1. In₃SbS₆ (P2₁/m, No. 11): PBEsol bulk modulus B 30 GPa
2. Ta₃WC₄ (C2/m, No. 12): MACE-MPA-0 (machine-learned potential) average volume per atom 11.0 Å3/atom